Simulation summary

According to r2SCAN, an O vacancy holding one H in amorphous Ga-Zn oxide (Ga:Zn = 5:1) (defect charge -1, H bridging two Ga at 1.63 and 2.08 Å, H to nearest O 2.34 Å) (remark: a learned potential made the glass; this method's wavenumbers just missed their lab check) has a harmonic ν_max of H of 1611 cm-1 and a net Bader charge of H of -0.47 e. According to r2SCAN, N diffusion along the Σ3 (112)[1-10] symmetric tilt grain boundary in bcc Mo (remark: this method missed its lab check) has a segregation energy relative to the most stable site in bulk Mo (negative = favourable) of -1.46 eV. At the r²SCAN-D4/SMD//B3LYP-D4 with no outer waters level, the aqueous conversion of [Mn(H3SiO4)(H2O)5]⁺ (octahedral, sextet, ligand bound by 1 O, protonated at O ×3) to [Mn(H3SiO4)(H2O)4]⁺ (trigonal bipyramidal, sextet, ligand bound by 1 O, protonated at O ×3) (balanced by liquid water; ligand, in any protonation state: silicate) (remark: not checked against measurements) shows a standard Gibbs energy difference (products − reactants) at 25 °C of 7.0 kJ mol⁻¹. At the PBE0-D3(BJ) level, the gas-phase reaction HfCl3(NC4H8) → HfCl3 + NC4H8 (NC4H8: pyrrolidino) (remark: not checked against measurements) shows a bond strength as the dissociation enthalpy at T = 298 K of 383.1 kJ mol⁻¹ and an entropy of reaction, ΔS_rxn (T = 298 K, P = 1 bar) of 169 J/(mol K).